First-principles data

Crystal  System  Method  Remark  Result
clean (110) facet of W  reaction [C6H5N]H* + AlMe2(OiPr) → [C6H5N]AlMe(OiPr)* + CH4 (AlMe2(OiPr) = isopropoxodimethylaluminium) at a full inhibitor layer of aniline (bound by aniline → C6H6N* + ½ H2; 2.7 per nm²), 10 Pa gas pressure, 1.48 nm² cell  transition-state theory on optB88-vdW//r2SCAN+rVV10  not checked against measurements; with estimated vibrations  log10 of the net rate per site in s⁻¹, ignoring competing reactions (150 °C) -2.6; log10 of the net rate per site in s⁻¹, ignoring competing reactions (250 °C) -2.4; log10 of the net rate per site in s⁻¹, ignoring competing reactions (350 °C) -2.4
amorphous Si3N4 with 4.3 NH2 and 4.3 NH per nm², carrying the product of N-H* + Ru(EtCp)(NC4H4) → N-Ru(EtCp)* + pyrrole  reaction Ru(EtCp)* + H2 → RuH* + EtCpH, 10 Pa gas pressure, 1.16 nm² cell  transition-state theory on optB88-vdW//r2SCAN+rVV10  not checked against measurements; a lower path may exist; its edge-sharing tetrahedra may be unusually reactive; one patch of a glass that a learned potential made; the precursor's own reaction is doubtful; the saddle covers only part of the step; the slab has a lower form; with estimated vibrations  log10 of the rate constant of the reaction from the adsorbed state in s⁻¹ (250 °C) 1.6
bare CoSi2(111), ending in a Si-Co-Si trilayer  HfCl4 adsorbed on a full inhibitor layer of butanethiol (bound by BuSH → C4H9S* + H*; 3.6 per nm²), less one molecule per cell,, 1.10 nm² cell  r2SCAN+rVV10  not checked against measurements  molecular adsorption energy (negative if bound) -0.65 eV
bare tetragonal W2N(001), of the β-Mo2N type  reaction Ru(EtCp)2 → C14H17Ru* + H* (by C-H scission, on the surface's metal atoms; Ru(EtCp)2 = bis(ethylcyclopentadienyl)ruthenium) at a full inhibitor layer of (dimethylamino)trimethylsilane (bound by SiMe3(NMe2) → SiC5H14N* + ½ H2; 2.0 per nm²), less one molecule per cell,, 1.46 nm² cell, gas at 10 Pa  transition-state theory on r2SCAN+rVV10  not checked against measurements; an unconfirmed saddle; assumes that the H is carried off; its electronic state is in doubt; the slab has a lower form; with estimated vibrations  log10 of the net rate per site in s⁻¹, ignoring competing reactions (150 °C) 4.2; log10 of the net rate per site in s⁻¹, ignoring competing reactions (250 °C) 4.1; log10 of the net rate per site in s⁻¹, ignoring competing reactions (350 °C) 3.9
clean (111) facet of Cu  reaction TiBr4 → TiBr3* + Br* at a full inhibitor layer of aniline (bound by aniline → C6H6N* + ½ H2; 5.4 per nm²), less one molecule per cell,, 10 Pa gas pressure, 1.48 nm² cell  transition-state theory on rev-vdW-DF2//r2SCAN+rVV10  not checked against measurements; an inhibitor lifts off the surface, over an unknown barrier; from a constrained structure, not a true saddle; includes a rearrangement of the surface; the inhibitors move aside, over an unknown barrier; the product can fall back, so it assumes a further step that takes 1 s; the top may be a constrained point on the way into the layer; with estimated vibrations  log10 of the net rate per site in s⁻¹, ignoring competing reactions (250 °C) -12.7; log10 of the net rate per site in s⁻¹, ignoring competing reactions (400 °C) -12.6; log10 of the net rate per site in s⁻¹, ignoring competing reactions (550 °C) -12.5
SiOCH model surface of methylated a-SiO2 (2.8 Si-CH3/nm², 1.4 OH/nm²)  reaction O-H* + Al(iBu)3 → O-Al(iBu)2* + isobutane (Al(iBu)3 = triisobutylaluminium) at a full inhibitor layer of (dimethylamino)trimethylsilane (bound by SiMe3(NMe2) + H* → SiC3H9* + C2H7N; 0.7 per nm²), 10 Pa gas pressure, 1.45 nm² cell  transition-state theory on HSE06-D3(BJ)//r2SCAN+rVV10  not checked against measurements; one patch of a glass that a learned potential made; the slab may have a lower form; with estimated vibrations  log10 of the net rate per site in s⁻¹, ignoring competing reactions (150 °C) -11.1; log10 of the net rate per site in s⁻¹, ignoring competing reactions (250 °C) -9.7; log10 of the net rate per site in s⁻¹, ignoring competing reactions (350 °C) -8.8
clean (0001) facet of Co  reaction Co(CO)3(NO) → Co(CO)3* + NO*, 0.84 nm² periodic slab model  rev-vdW-DF2//r2SCAN+rVV10  r2SCAN+rVV10 missed its lab check on barriers  activation barrier (from the adsorbed state) 0.37 eV; transition-state energy (relative to the separated reactants) -2.20 eV
amorphous WO3 with 4.1 OH per nm² (a model of tungsten's native oxide), carrying the product of O-H* + Mo(MeCp)(CO)2(NO) → O-Mo(CO)2(NO)* + MeCpH  reaction Mo(CO)2(NO)* + H2 → MoH(CO)2(NO)* + H* (with that H on an atom that held the fragment), 1.46 nm² cell, gas at 10 Pa  transition-state theory on optB88-vdW//r2SCAN+rVV10  not checked against measurements; a lower path may exist; includes a rearrangement of the surface; one patch of a glass that a learned potential made; the path was followed in a higher electronic state; the precursor's own reaction is doubtful; the product can fall back, so it assumes a further step that takes 1 s; with estimated vibrations  log10 of the net rate per site in s⁻¹, ignoring competing reactions (150 °C) -20.4; log10 of the net rate per site in s⁻¹, ignoring competing reactions (250 °C) -18.2; log10 of the net rate per site in s⁻¹, ignoring competing reactions (350 °C) -16.7; log10 of the net rate per site in s⁻¹, ignoring competing reactions (450 °C) -15.6
a-Al2O3 with an OH site density of 7.2 sites/nm²  reaction O-[C3H9Si]* + MoO2(acac)2 → O-MoO(acac)2(O[C3H9Si])* (MoO2(acac)2 = bis(acetylacetonato)dioxomolybdenum) at a full inhibitor layer of (dimethylamino)trimethylsilane (bound by SiMe3(NMe2) + H* → SiC3H9* + C2H7N; 2.7 per nm²), 1.11 nm² periodic slab model  rev-vdW-DF2//r2SCAN+rVV10  not checked against measurements; one patch of a glass that a learned potential made; the slab has a lower form  transition-state energy (relative to the separated reactants) 1.13 eV; activation barrier (from the adsorbed state) 1.88 eV; reaction energy (from the separated reactants to the adsorbed products) 0.46 eV
hydroxylated m-HfO2(-111) (2.3 terminal OH/nm², 2.3 bridging OH/nm²)  reaction O-H* + RuCp2 → O-Ru(C5H5)* + CpH (RuCp2 = bis(cyclopentadienyl)ruthenium), 1.31 nm² periodic slab model  optB88-vdW//r2SCAN+rVV10  r2SCAN+rVV10 missed its lab check on barriers; the reference surface relaxed to a lower form  activation barrier (from the adsorbed state) 1.74 eV; transition-state energy (relative to the separated reactants) 0.90 eV
Si(100)-(2×1):NH2,H (one pair per dimer, NH2 confined to one side of the dimer row)  reaction Si-H* + Ru(tmm)(CO)3 → Si-Ru(CO)3(tmm·H)* (Ru(tmm)(CO)3 = tricarbonyl(trimethylenemethane)ruthenium), 10 Pa gas pressure, 1.18 nm² cell  transition-state theory on HSE06-D3(BJ)//r2SCAN+rVV10  r2SCAN+rVV10 missed its lab check on sticking probabilities; from a constrained structure, not a true saddle; with estimated vibrations  log10 of the rate constant of the reaction from the adsorbed state in s⁻¹ (250 °C) -4.4
clean (0001) facet of Ru  (1-ethyl-1,4-cyclohexadiene)(ethylbenzene)ruthenium adsorbed on a full inhibitor layer of (dimethylamino)trimethylsilane (bound by SiMe3(NMe2) → SiC5H14N* + ½ H2; 1.9 per nm²), 1.57 nm² periodic slab model  r2SCAN+rVV10  not checked against measurements  molecular adsorption energy (negative if bound) -0.78 eV
clean TiN(100)  (1,3-cyclohexadiene)(p-cymene)ruthenium adsorbed on a full inhibitor layer of aniline (bound by aniline → C6H6N* + ½ H2; 4.5 per nm²), 1.78 nm² periodic slab model  transition-state theory on optB88-vdW//r2SCAN+rVV10  not checked against measurements; with estimated vibrations  log10 of the rate constant of molecular desorption in s⁻¹ (150 °C) 10.4; log10 of the rate constant of molecular desorption in s⁻¹ (250 °C) 12.0
clean (110) facet of Mo  reaction [C8H17S]* + MoO2Cl2 → Cl* + [C8H17S]MoO2Cl at a full inhibitor layer of 1-octanethiol (bound by OctSH → C8H17S* + ½ H2; 5.9 per nm²), less one molecule per cell,, 1.54 nm² periodic slab model  r2SCAN+rVV10  not checked against measurements; the reference layer relaxed to a lower form  reaction energy (from the separated reactants to the separated products) 2.06 eV
amorphous MoO3 with 4.1 OH per nm² (a model of molybdenum's native oxide), carrying the product of O-H* + MoO2(acac)2 → O-MoO2(acac)* + Hacac  reaction MoO2(acac)* + H2 → MoHO(OH)(acac)*, 1.46 nm² periodic slab model  r2SCAN+rVV10  one patch of a glass that a learned potential made; the precursor's own reaction is doubtful  Bader charge of the reacting Mo atom at the transition state 2.69 e; Bader charge of the reacting O atom at the transition state -0.90 e
disordered RuO2 layer on Ru(0001), with 3.8 OH per nm² (a model of ruthenium's native oxide)  reaction RuCpEt(CO)2 → RuC7H5O2* + C2H5* (RuCpEt(CO)2 = dicarbonyl(cyclopentadienyl)(ethyl)ruthenium), 1.57 nm² cell  r2SCAN+rVV10  one patch of a glass that a learned potential made  C-O distance at the transition state (a bond that the reaction forms) 2.05 Å; Ru-C distance at the transition state (a bond that the reaction breaks) 2.56 Å; lower bound on the transition state's imaginary frequency 490 cm-1